DFT results

ALD surface step MoOF$_{4}$* + Al* → MoOF$_{3}$* + AlF* on Mo(110) with 14.3 nm⁻² of preadsorbed Al, 1.12 nm² of surface per periodic cell; rev-vdW-DF2 (remark: this method missed its lab check on clean surfaces' barriers; an adsorbed state may be short-lived; it may split as it lands; the saddle has no imaginary mode on a rigid slab); E$_{a}$ relative to separately adsorbed reactants: 0.55 eV
reaction Rh(acac)(cod)* + O* → Rh(cod)* + CH3C(O)2CHC(CH3)O* on Rh(111) precovered with 5.1 O per nm², 1.57 nm² cell, acac: acetylacetonate, cod: 1,5-cyclooctadiene; optB88-vdW//rev-vdW-DF2 (remark: the same calculation in rev-vdW-DF2 missed its lab check on clean surfaces' barriers; the barrier may be far too high, as the path may not begin at the reactant's lowest pose; the barrier may be too low, as DFT didn't follow the whole path; DFT didn't follow the whole path); E$_{a}$ relative to separately adsorbed reactants: 1.57 eV
cyclo[CCCHCH(O)CHCH]* + O* → cyclo[CCCHCCH(O)CH]* + OH* on Ir(100); r²SCAN+rVV10//rev-vdW-DF2 (remark: the same calculation in rev-vdW-DF2 missed its lab check); E$_{a}$ relative to separately adsorbed reactants: 1.45 eV
the reaction Ti(N(CH3)2)2Cl2* + H* → Ti(N(CH3)2)Cl2* + HN(CH3)2* on Si/Ti-terminated C54-TiSi2(131) (axes a < b < c); optB88-vdW//rev-vdW-DF2 (remark: the same calculation in rev-vdW-DF2 missed its lab check); E$_{a}$ relative to separately adsorbed reactants: 1.26 eV
reaction Ru(C6H6)(chd)* + O* → Ru(C6H6)* + cyclo[CH(O)CH2CH2CHCHCH]* on Ru(10-11), chd: 1,3-cyclohexadiene; RPBE//rev-vdW-DF2 (remark: the path may rise further; only an estimate, as no saddle converged); E$_{a}$ relative to separately adsorbed reactants: 1.85 eV